DFT results

Al$_2$NP [#160]; PBEsol (remark: without LO-TO splitting); highest optical phonon frequency at Γ: 639 1/cm
ZrHfN$_2$ [#123]; MACE-MPA-0 (machine-learned potential) (remark: without LO-TO splitting); highest optical phonon frequency at Γ: 455 1/cm
LaNbSi$_2$ [#31]; PET-MAD-S 1.6 (machine-learned potential) (remark: without LO-TO splitting); highest optical phonon frequency at Γ: 342 1/cm
indium monobismuthide (InBi) [#225]; r2SCAN (remark: without LO-TO splitting); highest optical phonon frequency at Γ: 89 1/cm
CuAu-I ordered InGaAs$_2$ [#115]; r2SCAN+rVV10+SOC (remark: without LO-TO splitting); highest optical phonon frequency at Γ: 246 1/cm
FeCoNi$_2$ [#51]; MACE-MPA-0 (machine-learned potential) (remark: without LO-TO splitting); highest optical phonon frequency at Γ: 256 1/cm
Ti$_3$V$_2$N$_5$ [#71]; PET-MAD-S 1.6 (machine-learned potential) (remark: without LO-TO splitting); highest optical phonon frequency at Γ: 582 1/cm
auricupride (Cu$_3$Au); PET-OMat-S (machine-learned potential) (remark: without LO-TO splitting); highest optical phonon frequency at Γ: 208 1/cm
Ge3C [P3m1]; vdW-DF-C09 (remark: without LO-TO splitting); highest optical phonon frequency at Γ: 602 1/cm
GaTaC$_2$ [#186]; PBE (remark: without LO-TO splitting); highest optical phonon frequency at Γ: 823 1/cm
TaNb$_2$C$_3$ [#71]; PET-OMat-S (machine-learned potential) (remark: without LO-TO splitting); highest optical phonon frequency at Γ: 609 1/cm
rock-salt scandium monophosphide [#225]; LDA (remark: without LO-TO splitting); highest optical phonon frequency at Γ: 332 1/cm
GaAlS$_3$ [#74]; PET-OMat-S (machine-learned potential) (remark: without LO-TO splitting); highest optical phonon frequency at Γ: 435 1/cm
hexagonal tungsten monocarbide [#187], shear strain of +3.6% between the [1$\bar{1}$00] and [11$\bar{2}$0] directions; PBEsol (remark: without LO-TO splitting); highest optical phonon frequency at Γ: 628 1/cm
TaVN2 [P-6]; PET-OMAD-S (machine-learned potential) (remark: without LO-TO splitting); highest optical phonon frequency at Γ: 717 1/cm
W$_2$MoSi$_6$ [#21], +1% (001) biaxial strain; PBE (remark: without LO-TO splitting); highest optical phonon frequency at Γ: 411 1/cm